Computed values

HSE06 gives Si5Sn (space group I-4m2) a calculated band gap Eg of 0.87 eV. PET-OMat-S (machine-learned potential) gives Be2Zn5S5Te2 (space group R3m) (remark: without LO-TO splitting) a top zone-centre optical mode of 592 cm-1. r2SCAN gives InHgBi2P2 (indium mercury bismuth phosphide) (space group Pm) a cell volume per atom of 25.8 Å³ per atom. r2SCAN gives W8AlB3 (tungsten aluminum boride) (space group P422) an enthalpy of formation of -0.11 eV atom⁻¹.